Calculated properties

Sc6Cu5Zn (Cmmm), (010) surface, 20.5 Å film
functional: SG4
work function: 3.50 eV